At the PBE+rVV10L level, MgAl in R-3m shows a DOS within ~0.2 eV of EF of 0.416 states/eV per atom and a mean Fermi velocity ⟨vF⟩ of 12.04 10⁵ m/s.
According to PBEsol, a (001) slab of Ag2Au3 in Immm, no. 71 (d_slab = 21.5 Å) has a DOS within ~0.2 eV of EF of 0.271 states/eV per atom.
According to r2SCAN, a (0001) film of Ru (about 13 Å thick, with Fe for the outermost Ru) has a DOS within ~0.2 eV of EF of 1.273 states/eV per atom, an electron spin polarization in an energy window around EF of -33.82 % and a maximum local spin moment of 3.023 Bohr magnetons.
According to r2SCAN, RuCo in R-3m, no. 166 has a DOS within ~0.2 eV of EF of 1.253 states/eV per atom, a mean Fermi velocity ⟨vF⟩ of 4.098 10⁵ m/s, an electron spin polarization in an energy window around EF of -10.08 % and a maximum local spin moment of 1.846 Bohr magnetons.